Computed values

Task: estimate the RPBE on r2SCAN geometries result for zirconium substituting for silicon in rhodium silicide in No. 62 (remark: not checked against measurements).
Answer: defect formation energy of dissolved Zr, chemical potentials fixed by bulk Zr and bulk Si 1.40 eV

Task: estimate the RPBE on r2SCAN geometries result for Pd on Ti's site in Ti2N in P42/mnm (rich limits set by the pure elements or spontaneous vacancies, ignoring other compounds) (remark: not checked against measurements).
Answer: heat of solution of bulk palladium at the Ti-rich limit 2.62 eV and heat of solution of bulk palladium at the N-rich limit 0.84 eV

Task: estimate the PBEsol on r2SCAN geometries result for an added In atom in a-Y2O3 (charge state +1, EF at midgap, averaged over the lowest-energy site of each cell) (remark: not checked against measurements; a learned potential made the glass; the glass settled further in some cells).
Answer: insertion energy relative to bulk In 0.14 eV and solution energy relative to a free In atom -2.59 eV

Q: What does RPBE on rescaled r2SCAN geometries give for the bound Cl–vacancy pair, with the vacancy on the Ti site, in titanium disilicide in No. 63 (Cl coordination: 8 Si, incl. E_f(V_Ti) vs. elemental Ti, Cl source: Cl2 gas) (remark: not checked against measurements)?
A: The dissolution energy neglecting zero-point vibrations is 5.73 eV and the ΔE_sol (with r2SCAN ZPE correction) is 5.75 eV.

Task: estimate the PBEsol on r2SCAN geometries result for lanthanum substituting for palladium in palladium silicide in No. 189 (lowest-energy inequivalent site) (remark: not checked against measurements).
Answer: defect formation energy of dissolved La, chemical potentials fixed by bulk La and bulk Pd 0.60 eV

Q: What does r²SCAN give for iron substituting for titanium in titanium monosilicide in No. 62 (remark: not checked against measurements)?
A: The defect formation energy of dissolved Fe, chemical potentials fixed by bulk Fe and bulk Ti is 2.37 eV.

Task: estimate the optB86b-vdW on r2SCAN geometries result for indium substituting for titanium in titanium diboride in No. 191 (remark: not checked against measurements; may not be converged with the cell's size).
Answer: defect formation energy of dissolved In, chemical potentials fixed by bulk In and bulk Ti 6.90 eV

Task: estimate the r2SCAN+rVV10 on r2SCAN geometries result for an added Ni atom in a-GeS2 (charge state 0, averaged over the lowest-energy site in each cell) (remark: not checked against measurements; a learned potential made the glass; the guest binds to a flaw of the glass in some cells; the glass settled further in some cells).
Answer: insertion energy relative to bulk Ni -0.28 eV and solution energy relative to a free Ni atom -5.13 eV

Q: What does r²SCAN give for vanadium substituting for titanium in pentatitanium trisilicide in No. 193 (most stable of the symmetry-inequivalent sites, chemical-potential limits from the pure elements or the onset of spontaneous vacancies, other compounds neglected) (remark: not checked against measurements)?
A: The heat of solution of bulk vanadium at the Ti-rich limit is 0.04 eV and the heat of solution of bulk vanadium at the Si-rich limit is -1.26 eV.

Q: What does PBEsol on r2SCAN geometries give for zirconium substituting for silicon in dinickel silicide in No. 62 (remark: not checked against measurements)?
A: The defect formation energy of dissolved Zr, chemical potentials fixed by bulk Zr and bulk Si is 1.40 eV.

Q: What does r²SCAN give for an extra Ir atom in amorphous Al2SiO5 (charge +2, Fermi level at mid-gap, mean over cells' lowest sites) (remark: not checked against measurements; a learned potential made the glass)?
A: The insertion energy relative to bulk Ir is 5.36 eV and the solution energy relative to a free Ir atom is -1.75 eV.

Task: estimate the PBEsol on r2SCAN geometries result for an extra Au atom in amorphous HfSiO4 (charge -1, Fermi level at mid-gap, mean over cells' lowest sites) (remark: not checked against measurements; a learned potential made the glass).
Answer: insertion energy relative to bulk Au 2.33 eV and solution energy relative to a free Au atom -1.40 eV

Q: What does r²SCAN give for palladium substituting for ruthenium in Al3Ru2 in No. 139 (chemical potentials bounded by the elemental phases or spontaneous vacancy formation, competing compounds not considered) (remark: not checked against measurements)?
A: The heat of solution of bulk palladium at the Ru-rich limit is -0.31 eV and the heat of solution of bulk palladium at the Al-rich limit is -2.23 eV.

Task: estimate the r²SCAN result for an extra Ir atom in amorphous Na2Si2O5 (charge +1, Fermi level at mid-gap, mean over cells' lowest sites) (remark: not checked against measurements; a learned potential made the glass).
Answer: insertion energy relative to bulk Ir 3.51 eV and solution energy relative to a free Ir atom -3.59 eV

Task: estimate the DD-PBE0 on r2SCAN geometries result for an added Ir atom in a-Y2O3 (charge state 0, averaged over the lowest-energy site in each cell) (remark: not checked against measurements; a learned potential made the glass).
Answer: solution energy relative to a free Ir atom -3.80 eV

Task: estimate the optB86b-vdW on r2SCAN geometries result for Ge on N's site in Nb2N in P-31m (the lowest of the inequivalent sites) (remark: not checked against measurements).
Answer: solution energy of Ge relative to bulk Ge and N2 5.60 eV

Q: What does r²SCAN give for platinum substituting for silicon in nickel disilicide in No. 225 (remark: not checked against measurements; may not be converged with the cell's size)?
A: The defect formation energy of dissolved Pt, chemical potentials fixed by bulk Pt and bulk Si is -1.37 eV.

Task: estimate the DD-PBE0 on r2SCAN geometries result for an extra Ge atom in amorphous Ta2O5 (charge 0, mean over cells' lowest sites) (remark: not checked against measurements; a learned potential made the glass; the glass settled further in some cells).
Answer: solution energy relative to a free Ge atom -1.51 eV

Q: What does PBEsol on rescaled r2SCAN geometries give for a helium interstitial in zirconium mononitride in No. 225 (preferred site, He with 4 N and 4 Zr as neighbors, referenced to gas-phase He) (remark: not checked against measurements)?
A: The dissolution energy neglecting zero-point vibrations is 3.96 eV and the ΔE_sol (with r2SCAN ZPE correction) is 4.10 eV.

Task: estimate the PBEsol on r2SCAN geometries result for iridium on a lattice site in gold in No. 225 (remark: not checked against measurements).
Answer: heat of solution of Ir from bulk iridium 1.18 eV

Task: estimate the r²SCAN result for palladium substituting for titanium in RuTi in No. 221 (remark: not checked against measurements; may not be converged with the cell's size).
Answer: defect formation energy of dissolved Pd, chemical potentials fixed by bulk Pd and bulk Ti 2.44 eV

Task: estimate the optB86b-vdW on r2SCAN geometries result for rhodium substituting for silicon in tantalum disilicide in No. 180 (remark: not checked against measurements).
Answer: defect formation energy of dissolved Rh, chemical potentials fixed by bulk Rh and bulk Si 0.62 eV

Q: What does r2SCAN+rVV10 on rescaled r2SCAN geometries give for a chlorine interstitial in tungsten mononitride in No. 221 (energetically most favorable site, Cl from gaseous Cl2 dislodges N and takes its place, 4 W and 8 N around Cl, host N moved off regular sites) (remark: not checked against measurements; the lowest interstitial has a host atom off its site, which may take a high barrier to reach; in the undisturbed crystal it would dissolve less, bind to vacancies much more strongly and perhaps move faster)?
A: The dissolution energy neglecting zero-point vibrations is 2.83 eV and the ΔE_sol (with r2SCAN ZPE correction) is 2.88 eV.

Task: estimate the r2SCAN+rVV10 on rescaled r2SCAN geometries result for the bound S–vacancy pair, with the vacancy on the N site, in AlN2Ti in No. 141 (S adjacent to 3 Al, 3 Ti, 2 N (vacancy creation included, S from H2S → H2 release, removed N to the pure element)) (remark: not checked against measurements).
Answer: dissolution energy neglecting zero-point vibrations 4.14 eV and ΔE_sol (with r2SCAN ZPE correction) 4.08 eV

Q: What does r2SCAN+rVV10 give for one triplet O2 molecule in amorphous phase of GeSe2 (most stable location in one simulation box, center-to-nearest-atom distance in undisturbed glass: 3.32 Å, shortest contact: O···Ge 3.33 Å) (remark: not checked against measurements; a learned potential made the glass; the search can miss sites where the gas takes an electron or reacts)?
A: The energy of solution from the gas phase (negative if energetically favourable) is -0.24 eV and the ZPE correction to E_sol is 0.02 eV.

Task: estimate the PBEsol on r2SCAN geometries result for vanadium substituting for aluminum in titanium trialuminide in No. 139 (lowest-energy inequivalent site) (remark: not checked against measurements).
Answer: defect formation energy of dissolved V, chemical potentials fixed by bulk V and bulk Al 0.89 eV

Task: estimate the optB86b-vdW on r2SCAN geometries result for La on Al's site in RhAl in Pm-3m (remark: not checked against measurements).
Answer: defect formation energy of dissolved La, chemical potentials fixed by bulk La and bulk Al 3.27 eV

Task: estimate the r2SCAN+rVV10 on rescaled r2SCAN geometries result for a phosphorus interstitial in zirconium disilicide in No. 63 (lowest-energy site, P referenced to gas-phase P2) (remark: not checked against measurements).
Answer: dissolution energy neglecting zero-point vibrations 1.85 eV and ΔE_sol (with r2SCAN ZPE correction) 1.88 eV

Task: estimate the rev-vdW-DF2 on r2SCAN+rVV10 geometries result for one Cl2 molecule in amorphous phase of TiSi2O6 (most stable location in one simulation box, center-to-nearest-atom distance in undisturbed glass: 3.06 Å, shortest contact: Cl···O 2.50 Å) (remark: not checked against measurements; a learned potential made the glass; for the intact gas, which may also react with the glass).
Answer: energy of solution from the gas phase (negative if energetically favourable) -0.33 eV

Q: What does rev-vdW-DF2 on r2SCAN+rVV10 geometries give for one N2 molecule in amorphous Si40O70 (SiOₓ, x = 1.75) (most stable location in one simulation box, center-to-nearest-atom distance in undisturbed glass: 3.05 Å, shortest contact: N···O 3.08 Å) (remark: not checked against measurements; the glass is a bond-switching model)?
A: The energy of solution from the gas phase (negative if energetically favourable) is -0.22 eV.

Q: What does r²SCAN give for a beryllium interstitial in dimolybdenum carbide in No. 60 (remark: not checked against measurements)?
A: The heat of solution of Be from bulk beryllium is 1.70 eV.

Q: What does RPBE on rescaled r2SCAN geometries give for C trapped at a vacancy of Ir in IrO2 in P42/mnm (C next to 3 O, including the vacancy's formation, C taken from CH4 with release of H2, removed Ir referred to the pure element) (remark: not checked against measurements)?
A: The dissolution energy neglecting zero-point vibrations is 3.22 eV and the ΔE_sol (with r2SCAN ZPE correction) is 2.75 eV.